Calculated properties

With r2SCAN+rVV10, we obtain for a SrRuO3/t-PbTiO3 (P4mm)/SrRuO3 (001) junction with RuO2-terminated electrodes at zero bias (short circuit) (ferroelectric thickness 17 cation layers, PbO terminal planes, -3% strain along both in-plane axes, cubic perovskite SrRuO3 contacts strained to match the film, abrupt interfaces, one domain, first layer next to the electrode that P points away from) (remark: not checked against measurements) a density of states at the Fermi level in cation plane 13 of 0.00017 per eV per cation, a density of states at the Fermi level in cation plane 14 of 0.0042 per eV per cation, a density of states at the Fermi level in cation plane 15 of 0.0044 per eV per cation, a density of states at the Fermi level in cation plane 16 of 0.27 per eV per cation and a density of states at the Fermi level in cation plane 17 of 0.13 per eV per cation. Calculations on a SrVO3/t-KNbO3 (P4mm)/SrVO3 (001) junction with SrO-terminated electrodes at zero bias (short circuit) (17 cation planes thick, ending in NbO2, cubic perovskite SrVO3 strained to fit the film, abrupt single-domain model, planes counted from the interface that the polarization points away from) with r2SCAN+rVV10 (remark: not checked against measurements) yield a density of states at the Fermi level in cation plane 13 of 0.70 per eV per cation, a density of states at the Fermi level in cation plane 14 of 0.010 per eV per cation, a density of states at the Fermi level in cation plane 15 of 0.73 per eV per cation, a density of states at the Fermi level in cation plane 16 of 0.011 per eV per cation and a density of states at the Fermi level in cation plane 17 of 0.86 per eV per cation. With r2SCAN+rVV10, we obtain for a shorted capacitor of tetragonal (P4mm) PbTiO3 (001) between Pt(001) electrodes (17 cation planes thick, ending in PbO, fcc Pt strained to fit the film, abrupt single-domain model, with La in place of all the outermost cations at its top interface, polarized toward the top interface, planes counted from the interface that the polarization points away from) (remark: not checked against measurements) a density of states at the Fermi level in cation plane 13 of 0.0012 per eV per cation, a density of states at the Fermi level in cation plane 14 of 0.17 per eV per cation, a density of states at the Fermi level in cation plane 15 of 0.0024 per eV per cation, a density of states at the Fermi level in cation plane 16 of 0.18 per eV per cation and a density of states at the Fermi level in cation plane 17 of 0.12 per eV per cation. Calculations on a shorted BaTiO3-based FeCAP (P4mm phase, (001) orientation) with V(001) electrodes (17 cation planes thick, ending in TiO2, bcc V strained to fit the film, abrupt single-domain model, planes counted from the interface that the polarization points away from) with r2SCAN+rVV10 (remark: not checked against measurements; the electrode is strained by up to 5.9%) yield a density of states at the Fermi level in cation plane 13 of 0.16 per eV per cation, a density of states at the Fermi level in cation plane 14 of 0.0028 per eV per cation, a density of states at the Fermi level in cation plane 15 of 0.22 per eV per cation, a density of states at the Fermi level in cation plane 16 of 0.0077 per eV per cation and a density of states at the Fermi level in cation plane 17 of 0.83 per eV per cation. Calculations on a (001)-oriented ferroelectric BaTiO3 film (P4mm) sandwiched between short-circuited TiC(001) electrodes (17 cation planes thick, ending in TiO2, rock-salt TiC strained to fit the film, abrupt single-domain model, planes counted from the interface that the polarization points away from) with r2SCAN+rVV10 (remark: not checked against measurements; the electrode is strained by up to 8.2%) yield a density of states at the Fermi level in cation plane 13 of 0.012 per eV per cation, a density of states at the Fermi level in cation plane 14 of 0.00033 per eV per cation, a density of states at the Fermi level in cation plane 15 of 0.072 per eV per cation, a density of states at the Fermi level in cation plane 16 of 0.0027 per eV per cation and a density of states at the Fermi level in cation plane 17 of 0.28 per eV per cation. Calculations on a shorted BaTiO3-based FeCAP (P4mm phase, (001) orientation) with Ir(001) electrodes (16 cation planes thick, ending in TiO2 below and BaO above, fcc Ir strained to fit the film, abrupt single-domain model, polarized toward the top interface, planes counted from the interface that the polarization points away from) with r2SCAN+rVV10 (remark: not checked against measurements) yield a density of states at the Fermi level in cation plane 13 of 0.00036 per eV per cation, a density of states at the Fermi level in cation plane 14 of 0.00013 per eV per cation, a density of states at the Fermi level in cation plane 15 of 0.0068 per eV per cation and a density of states at the Fermi level in cation plane 16 of 0.018 per eV per cation. Calculations on a SrIrO3/t-KNbO3 (P4mm)/SrIrO3 (001) junction with SrO-terminated electrodes at zero bias (short circuit) (17 cation planes thick, ending in NbO2, cubic perovskite SrIrO3 strained to fit the film, abrupt single-domain model, planes counted from the interface that the polarization points away from) with r2SCAN+rVV10 (remark: not checked against measurements) yield a density of states at the Fermi level in cation plane 13 of 0.39 per eV per cation, a density of states at the Fermi level in cation plane 14 of 0.0066 per eV per cation, a density of states at the Fermi level in cation plane 15 of 0.46 per eV per cation, a density of states at the Fermi level in cation plane 16 of 0.0072 per eV per cation and a density of states at the Fermi level in cation plane 17 of 0.49 per eV per cation. Calculations on a shorted BaTiO3-based FeCAP (P4mm phase, (001) orientation) with Pd(001) electrodes (16 cation planes thick, ending in TiO2 below and BaO above, fcc Pd strained to fit the film, abrupt single-domain model, polarized toward the top interface, planes counted from the interface that the polarization points away from) with r2SCAN+rVV10 (remark: not checked against measurements) yield a density of states at the Fermi level in cation plane 13 of 0.00046 per eV per cation, a density of states at the Fermi level in cation plane 14 of 0.00011 per eV per cation, a density of states at the Fermi level in cation plane 15 of 0.010 per eV per cation and a density of states at the Fermi level in cation plane 16 of 0.018 per eV per cation. Calculations on a shorted BaTiO3-based FeCAP (P4mm phase, (001) orientation) with Al(001) electrodes (17 cation planes thick, ending in TiO2, fcc Al strained to fit the film, abrupt single-domain model, planes counted from the interface that the polarization points away from) with r2SCAN+rVV10 (remark: not checked against measurements) yield a density of states at the Fermi level in cation plane 13 of 0.49 per eV per cation, a density of states at the Fermi level in cation plane 14 of 0.0073 per eV per cation, a density of states at the Fermi level in cation plane 15 of 0.55 per eV per cation, a density of states at the Fermi level in cation plane 16 of 0.015 per eV per cation and a density of states at the Fermi level in cation plane 17 of 0.85 per eV per cation. Calculations on a shorted PbTiO3-based FeCAP (P4mm phase, (001) orientation) with Pd(001) electrodes (17 cation planes thick, ending in TiO2, fcc Pd strained to fit the film, abrupt single-domain model, planes counted from the interface that the polarization points away from) with r2SCAN+rVV10 (remark: not checked against measurements) yield a density of states at the Fermi level in cation plane 13 of 0.00062 per eV per cation, a density of states at the Fermi level in cation plane 14 of 0.00050 per eV per cation, a density of states at the Fermi level in cation plane 15 of 0.025 per eV per cation, a density of states at the Fermi level in cation plane 16 of 0.022 per eV per cation and a density of states at the Fermi level in cation plane 17 of 0.15 per eV per cation. With r2SCAN+rVV10, we obtain for a LaNiO3/t-KNbO3 (P4mm)/LaNiO3 (001) junction with LaO-terminated electrodes at zero bias (short circuit) (17 cation planes thick, ending in NbO2, cubic perovskite LaNiO3 strained to fit the film, abrupt single-domain model, planes counted from the interface that the polarization points away from) (remark: not checked against measurements) a density of states at the Fermi level in cation plane 13 of 0.79 per eV per cation, a density of states at the Fermi level in cation plane 14 of 0.0085 per eV per cation, a density of states at the Fermi level in cation plane 15 of 0.49 per eV per cation, a density of states at the Fermi level in cation plane 16 of 0.0056 per eV per cation and a density of states at the Fermi level in cation plane 17 of 0.48 per eV per cation. With r2SCAN+rVV10, we obtain for a SrRuO3/t-BaTiO3 (P4mm)/SrRuO3 (001) junction with SrO-terminated electrodes at zero bias (short circuit) (ferroelectric thickness 17 cation layers, TiO2 terminal planes, -2.2% strain along both in-plane axes, cubic perovskite SrRuO3 contacts strained to match the film, abrupt interfaces, one domain, first layer next to the electrode that P points away from) (remark: not checked against measurements) a density of states at the Fermi level in cation plane 13 of 3.2e-05 per eV per cation, a density of states at the Fermi level in cation plane 14 of 4.3e-06 per eV per cation, a density of states at the Fermi level in cation plane 15 of 0.00067 per eV per cation, a density of states at the Fermi level in cation plane 16 of 0.00074 per eV per cation and a density of states at the Fermi level in cation plane 17 of 0.023 per eV per cation. With r2SCAN+rVV10, we obtain for a shorted capacitor of tetragonal (P4mm) BaTiO3 (001) between Co-ended CoAl(001) electrodes (16 cation planes thick, ending in TiO2 below and BaO above, CsCl-type CoAl strained to fit the film, abrupt single-domain model, polarized away from the top interface, planes counted from the interface that the polarization points away from) (remark: not checked against measurements) a density of states at the Fermi level in cation plane 13 of 0.00042 per eV per cation, a density of states at the Fermi level in cation plane 14 of 0.049 per eV per cation, a density of states at the Fermi level in cation plane 15 of 0.0063 per eV per cation and a density of states at the Fermi level in cation plane 16 of 0.24 per eV per cation. With r2SCAN+rVV10, we obtain for a shorted KNbO3-based FeCAP (P4mm phase, (001) orientation) with Pd(001) electrodes (17 cation planes thick, ending in KO, fcc Pd strained to fit the film, abrupt single-domain model, planes counted from the interface that the polarization points away from) (remark: not checked against measurements) a density of states at the Fermi level in cation plane 13 of 6.3e-06 per eV per cation, a density of states at the Fermi level in cation plane 14 of 0.0041 per eV per cation, a density of states at the Fermi level in cation plane 15 of 0.00016 per eV per cation, a density of states at the Fermi level in cation plane 16 of 0.050 per eV per cation and a density of states at the Fermi level in cation plane 17 of 0.013 per eV per cation. With r2SCAN+rVV10, we obtain for a shorted BaTiO3-based FeCAP (P4mm phase, (001) orientation) with Ag(001) electrodes (16 cation planes thick, ending in TiO2 below and BaO above, fcc Ag strained to fit the film, abrupt single-domain model, polarized toward the top interface, planes counted from the interface that the polarization points away from) (remark: not checked against measurements) a density of states at the Fermi level in cation plane 13 of 0.066 per eV per cation, a density of states at the Fermi level in cation plane 14 of 0.00087 per eV per cation, a density of states at the Fermi level in cation plane 15 of 0.053 per eV per cation and a density of states at the Fermi level in cation plane 16 of 0.018 per eV per cation. Calculations on a RhAl(001)/KNbO3(001)/RhAl(001) capacitor (P4mm film, Rh-terminated electrodes) under short-circuit boundary conditions (thickness 17 cation planes, terminated by KO, RhAl in the CsCl structure strained to match the ferroelectric, abrupt junctions, single-domain state, plane 1 at the interface that P points away from) with r2SCAN+rVV10 (remark: not checked against measurements; the electrode is strained by up to 5.6%) yield a density of states at the Fermi level in cation plane 13 of 7.5e-06 per eV per cation, a density of states at the Fermi level in cation plane 14 of 0.0012 per eV per cation, a density of states at the Fermi level in cation plane 15 of 0.00029 per eV per cation, a density of states at the Fermi level in cation plane 16 of 0.029 per eV per cation and a density of states at the Fermi level in cation plane 17 of 0.056 per eV per cation.